Simulation summary

Within PBEsol, the (110) face of Ir1 Ni1 Si1 (space group F-43m, No. 216) (film thickness 15.4 Å) is found to have a work function Φ of 5.1 eV.